DFT results

Task: estimate the r2SCAN ΔSCF on r2SCAN+rVV10 geometries result for an F atom (bonded to H, and to Al of the surface; donating an H bond to F) of intact adsorbed HF on a-Al2O3 with F coverage of 7.2 nm⁻² (coverage 0.90 per nm²) (remark: its lab check passed, but had no case like this; one small patch, and a learned potential made the glass; the surface is metastable, as it has a lower form; at best metastable, as a reacted form is lower; a bond of the surface opens).
Answer: core-level F 1s binding energy (from the vacuum level of the adsorbate-free surface, calibrated to one measured line) 694.22 eV

Q: What does HSE06 ΔSCF on r2SCAN+rVV10 geometries give for a surface F atom (bonded to Hf, and to Hf of the adsorbate; 0.5 Å below the adsorbate-free surface's top heavy atom; one of 3 alike) beside reacted HfI4 (split into HfI3 (on F) and I (on Hf)) on fluorinated monoclinic HfO2(-111) surface (18.3 F/nm²) (coverage 0.76 per nm²) (remark: its lab check passed, but had no case like this; the surface is metastable, as it has a lower form; other products may be lower)?
A: The core-level F 1s binding energy (from the vacuum level of the adsorbate-free surface, calibrated to one measured line) is 691.94 eV.

Q: What does PBEsol ΔSCF on r2SCAN+rVV10 geometries give for an F atom (bonded to 3 Ru of the surface) of reacted CF (split into CO (with O from the slab, on Ru) and F (on Ru)) on Ru(0001)-(2×2) with 0.25 ML of O in hcp sites (coverage 0.99 per nm²) (remark: its lab check passed, but had no case like this; other products may be lower)?
A: The core-level F 1s binding energy (from the Fermi level, calibrated to one measured line) is 683.19 eV.

Q: What does RPBE ΔSCF on r2SCAN+rVV10 geometries give for an F atom (in C2F3O2; bonded to C; one of 3 alike) of reacted CF3COOH (split into C2F3O2 (on Ir) and H (on O)) on p(2×2)-O/Ir(111) (0.25 ML, fcc hollow) (coverage 0.98 per nm²) (remark: its lab check passed, but had no case like this; other products may be lower)?
A: The core-level F 1s binding energy (from the Fermi level, calibrated to one measured line) is 687.54 eV.

Q: What does r2SCAN ΔSCF on r2SCAN+rVV10 geometries give for an F atom (bonded to C, and to Zr of the surface) of intact adsorbed hexafluoroacetylacetone (enol) on bare (-111) surface of monoclinic ZrO2 (coverage 0.75 per nm²) (remark: its lab check passed, but had no case like this; at best metastable, as a reacted form is lower)?
A: The core-level F 1s binding energy (from the vacuum level of the adsorbate-free surface, calibrated to one measured line) is 692.76 eV.

Q: What does PBEsol ΔSCF on r2SCAN+rVV10 geometries give for an F atom (in a molecule with no bond to the surface; bonded to H; accepting an H bond from O, donating an H bond to O) of intact adsorbed HF on amorphous SiO2 with a surface OH density of 4.1 nm⁻² (coverage 0.69 per nm²) (remark: its lab check passed, but had no case like this; one small patch, and a learned potential made the glass; the surface is metastable, as it has a lower form)?
A: The core-level F 1s binding energy (from the vacuum level of the adsorbate-free surface, calibrated to one measured line) is 692.57 eV.

Q: What does PBEsol ΔSCF on r2SCAN+rVV10 geometries give for an F atom (bonded to C; one of 2 alike) of gaseous carbonyl fluoride (COF2) (isolated molecule)?
A: The core-level F 1s binding energy (from the vacuum level, calibrated to one measured line) is 695.48 eV and the core-level F 1s binding-energy shift (relative to F bonded to H in gaseous HF) is 1.17 eV.

Task: estimate the PBEsol ΔSCF on r2SCAN+rVV10 geometries result for an F atom (bonded to Si of the surface) of reacted MoF6 (split into F4Mo (on Ni and Si) and 2 × F (on Si)) on clean NiSi(010) slab (Miller indices referred to the Pnma cell with b shortest) (coverage 0.89 per nm²) (remark: its lab check passed, but had no case like this; the thin slab distorts; the surface is metastable, as it has a lower form; other products may be lower).
Answer: core-level F 1s binding energy (from the Fermi level, calibrated to one measured line) 685.04 eV

Q: What does HSE06 ΔSCF on r2SCAN+rVV10 geometries give for an F atom (bonded to F; one of 2 alike) of gaseous fluorine (F2) (isolated molecule)?
A: The core-level F 1s binding energy (from the vacuum level, calibrated to one measured line) is 696.73 eV and the core-level F 1s binding-energy shift (relative to F bonded to H in gaseous HF) is 2.42 eV.

Task: estimate the PBEsol ΔSCF on r2SCAN+rVV10 geometries result for an F atom (bonded to Si of the surface) of reacted HF (split into F (on Si) and H (on Si)) on clean Si(100)-p(2×2) surface with asymmetric dimers (coverage 0.85 per nm²) (remark: other products may be lower).
Answer: core-level F 1s binding energy (from the vacuum level of the adsorbate-free surface, calibrated to one measured line) 690.55 eV

Q: What does r2SCAN ΔSCF on r2SCAN+rVV10 geometries give for an F atom (in F4S; bonded to S, and to Co of the surface) of reacted SF6 (split into F4S (on Co) and 2 × F (on Co)) on bare Co(0001) (coverage 1.19 per nm²) (remark: its lab check passed, but had no case like this; other products may be lower)?
A: The core-level F 1s binding energy (from the Fermi level, calibrated to one measured line) is 684.55 eV.

Task: estimate the r2SCAN ΔSCF on r2SCAN+rVV10 geometries result for an F atom (in F5W; bonded to W) of the adsorbed product of the step WF6 → WF5* + F* on clean Mo(110) surface (coverage 0.89 per nm²) (remark: its lab check passed, but had no case like this; the product may have lower forms; a charge-transfer final state, so the main line may lie higher).
Answer: core-level F 1s binding energy (from the Fermi level, calibrated to one measured line) 683.13 eV

Task: estimate the RPBE ΔSCF on r2SCAN+rVV10 geometries result for an F atom (bonded to Si of the surface) of reacted CF3 (split into CF2 (on Co and Si) and F (on Si)) on bare CoSi2(111) slab whose topmost trilayer is Si–Co–Si (coverage 0.91 per nm²) (remark: its lab check passed, but had no case like this; other products may be lower).
Answer: core-level F 1s binding energy (from the Fermi level, calibrated to one measured line) 684.55 eV

Q: What does r2SCAN ΔSCF on r2SCAN+rVV10 geometries give for an F atom (bonded to C) of intact adsorbed CF on bare RuAl(110) (coverage 1.00 per nm²) (remark: its lab check passed, but had no case like this; at best metastable, as a reacted form is lower)?
A: The core-level F 1s binding energy (from the Fermi level, calibrated to one measured line) is 685.98 eV.

Q: What does RPBE ΔSCF on r2SCAN+rVV10 geometries give for an F atom (in F4S, which has no bond to the surface; bonded to S; accepting an H bond from O; one of 2 alike) of reacted SF6 (split into F4S (with no bond to the surface) and 2 × F (on Ti)) on TiN(111) with a complete O monolayer at the would-be N positions and 1/3 ML of H bound to O (coverage 1.08 per nm²) (remark: its lab check passed, but had no case like this; an idealized termination; other products may be lower; a charge-transfer final state, so the main line may lie higher)?
A: The core-level F 1s binding energy (from the Fermi level, calibrated to one measured line) is 685.35 eV.

Task: estimate the RPBE ΔSCF on r2SCAN+rVV10 geometries result for an F atom (bonded to C; F-C 1.35 Å; one of 3 alike) of gaseous hexafluoroacetylacetone (enol) (Hhfac) (isolated molecule).
Answer: core-level F 1s binding energy (from the vacuum level, calibrated to one measured line) 694.18 eV and core-level F 1s binding-energy shift (relative to F bonded to H in gaseous HF) -0.13 eV

Q: What does r2SCAN ΔSCF on HSE06 geometries give for an added F atom (bonded to 1 C at 1.39 Å; 0.5 Å into the amorphous SiO2 from the interface at the Si face (0001) of 4H-SiC) at a C dangling bond (backed by three C, a C on a Si site of the top layer) with added F (charge 0; 0.2 Å into the 4H-SiC from the interface at the Si face (0001) of 4H-SiC) in a stack of SiO2/4H-SiC (polar faces, model 4) (remark: atoms' shifts narrowly missed their lab check; one small model of the interface)?
A: The core-level F 1s binding energy (from the valence band maximum of 4H-SiC, calibrated to one measured line) is 684.53 eV.

Q: What does HSE06 ΔSCF on r2SCAN+rVV10 geometries give for a surface F atom (bonded to Al, and to Si of the adsorbate; level with the adsorbate-free surface's top heavy atom) beside reacted SiCl4 (split into Cl3Si (on F) and Cl (on Al)) on AlN(0001), with three F for every four top Al atoms (coverage 1.00 per nm²) (remark: its lab check passed, but had no case like this; the slab has an unscreened polarization field; the slab's own field lowers the top's lines by roughly 0.55 eV against the substrate's; other products may be lower)?
A: The core-level F 1s binding energy (from the vacuum level of the adsorbate-free surface, calibrated to one measured line) is 694.86 eV.

Q: What does r2SCAN ΔSCF on r2SCAN+rVV10 geometries give for a surface F atom (bonded to 3 Mg, and to Al of the adsorbate; 0.2 Å above the adsorbate-free surface's top heavy atom) beside intact adsorbed AlCl3 on fluorinated MgO(111), with 13.1 bridging F per nm² (coverage 1.09 per nm²) (remark: its lab check passed, but had no case like this)?
A: The core-level F 1s binding energy (from the vacuum level of the adsorbate-free surface, calibrated to one measured line) is 693.11 eV.

Task: estimate the HSE06 ΔSCF result for an added F atom (bonded to 1 Si at 1.59 Å; 0.3 Å into the amorphous SiO2 from the interface) at a Si dangling bond (backed by two Si and one O) with added F (charge 0; 0.2 Å into the Si from the interface) in a stack of SiO2/Si(001) stack (structure 3) (remark: atoms' shifts narrowly missed their lab check; one small model of the interface).
Answer: core-level F 1s binding energy (from the valence band maximum of Si, calibrated to one measured line) 685.15 eV

Q: What does PBEsol ΔSCF on r2SCAN+rVV10 geometries give for an F atom (bonded to 3 W of the surface) of reacted HF (split into F (on W) and H (on W)) on clean W(110) surface (coverage 0.88 per nm²) (remark: its lab check passed, but had no case like this; other products may be lower)?
A: The core-level F 1s binding energy (from the Fermi level, calibrated to one measured line) is 684.92 eV.

Task: estimate the HSE06 ΔSCF on r2SCAN+rVV10 geometries result for an F atom (in F4S, which has no bond to the surface; bonded to S; F-S 1.56 Å; one of 2 alike) of reacted SF6 (split into F4S (with no bond to the surface) and 2 × F (on Si)) on (100)-oriented Si0.5Ge0.5 in the 2×1 dimer reconstruction with one chemisorbed H at every dimer atom (coverage 0.82 per nm²) (remark: its lab check passed, but had no case like this; one random arrangement of the alloy; other products may be lower; less sure, as electrons probably drifted into a level that the hole pulls down; a charge-transfer final state, so the main line may lie higher).
Answer: core-level F 1s binding energy (from the vacuum level of the adsorbate-free surface, calibrated to one measured line) 692.87 eV

Task: estimate the r2SCAN ΔSCF on r2SCAN+rVV10 geometries result for an F atom (bonded to W, and to Al of the surface; F-W 2.18 Å, F-surface Al 1.80 Å; one of 2 alike) of intact adsorbed WF6 on bare NiAl (110) substrate (coverage 1.08 per nm²) (remark: its lab check passed, but had no case like this; partly dissociated, with a bond stretched by over 18%; may be in another magnetic state; at best metastable, as a reacted form is lower).
Answer: core-level F 1s binding energy (from the Fermi level, calibrated to one measured line) 684.88 eV

Q: What does PBEsol ΔSCF on r2SCAN+rVV10 geometries give for an F atom (bonded to Ti) of intact adsorbed TiF4 on clean Rh(111) surface (coverage 1.01 per nm²) (remark: its lab check passed, but had no case like this)?
A: The core-level F 1s binding energy (from the Fermi level, calibrated to one measured line) is 683.79 eV.

Q: What does RPBE ΔSCF on r2SCAN+rVV10 geometries give for an F atom (bonded to S; F-S 1.66 Å; one of 2 alike) of gaseous sulfur tetrafluoride (SF4) (isolated molecule)?
A: The core-level F 1s binding energy (from the vacuum level, calibrated to one measured line) is 692.62 eV and the core-level F 1s binding-energy shift (relative to F bonded to H in gaseous HF) is -1.69 eV.

Task: estimate the PBEsol ΔSCF on r2SCAN+rVV10 geometries result for an F atom (in C5HF6O2, which has no bond to the surface; bonded to C; one of 6 alike) of reacted hexafluoroacetylacetone (enol) (split into C5HF6O2 (with no bond to the surface) and H (on N)) on (0001) surface of β-Si3N4 with NH2 and NH coverages of 6.0 and 6.0 nm⁻² (coverage 0.67 per nm²) (remark: its lab check passed, but had no case like this; other products may be lower).
Answer: core-level F 1s binding energy (from the vacuum level of the adsorbate-free surface, calibrated to one measured line) 691.99 eV

Task: estimate the PBEsol ΔSCF on r2SCAN+rVV10 geometries result for an F atom (bonded to Mo, and to Si of the surface) of intact adsorbed MoF6 on clean C54 TiSi2(001) surface (coverage 0.64 per nm²) (remark: its lab check passed, but had no case like this; the thin slab distorts; the surface is metastable, as it has a lower form; partly dissociated, with a bond stretched by over 18%; at best metastable, as a reacted form is lower; a bond of the surface opens).
Answer: core-level F 1s binding energy (from the Fermi level, calibrated to one measured line) 685.16 eV

Q: What does PBEsol ΔSCF on r2SCAN+rVV10 geometries give for an F atom (bonded to Si; one of 2 alike) of gaseous silicon difluoride (SiF2) (isolated molecule)?
A: The core-level F 1s binding energy (from the vacuum level, calibrated to one measured line) is 693.21 eV and the core-level F 1s binding-energy shift (relative to F bonded to H in gaseous HF) is -1.10 eV.

Task: estimate the RPBE ΔSCF on r2SCAN+rVV10 geometries result for an F atom (bonded to C; one of 6 alike) of intact adsorbed hexafluoroacetylacetone (enol) on bare Cu(111) (coverage 1.14 per nm²) (remark: its lab check passed, but had no case like this).
Answer: core-level F 1s binding energy (from the Fermi level, calibrated to one measured line) 687.29 eV

Task: estimate the HSE06 ΔSCF on r2SCAN+rVV10 geometries result for an F atom (bonded to Si; F-Si 1.63 Å; one of 2 alike) of intact adsorbed SiF4 on amorphous InGaZnO4 with a surface OH density of 6.9 nm⁻² (coverage 0.86 per nm²) (remark: its lab check passed, but had no case like this; one small patch, and a learned potential made the glass; the surface is metastable, as it has a lower form; a bond of the surface opens).
Answer: core-level F 1s binding energy (from the vacuum level of the adsorbate-free surface, calibrated to one measured line) 690.52 eV

Task: estimate the LAK ΔSCF on r2SCAN geometries result for an added F atom (bonded to 1 Zr at 2.24 Å and 3 Ti at 2.26 to 2.42 Å; 1.3 Å outside the electrode's outer plane that the polarization points away from) at F on O's site (1.3 Å outside the electrode's outer plane that the polarization points away from) in a stack of orthorhombic Hf0.5Zr0.5O2 between TiN(111) electrodes with 5.6 more O per nm² (remark: atoms' shifts narrowly missed their lab check; one small model of the interface; the oxide has a head-to-head domain wall; the oxide's binding energies are probably too high).
Answer: core-level F 1s binding energy (from the Fermi level, calibrated to one measured line) 687.07 eV

Task: estimate the LAK ΔSCF on r2SCAN geometries result for an added F atom (bonded to 1 Si at 1.61 Å and 1 Ru at 2.42 Å with an angle of 113°; 2.4 Å into the amorphous SiO2 from the electrode's outer plane) at F on O's site (2.4 Å into the amorphous SiO2 from the electrode's outer plane) in a stack of Ru(0001)/amorphous SiO2/Ru(0001) with an excess of 1.1 O atoms nm⁻² (remark: atoms' shifts narrowly missed their lab check; one small model of the interface; the oxide's binding energies are probably too high).
Answer: core-level F 1s binding energy (from the Fermi level, calibrated to one measured line) 686.54 eV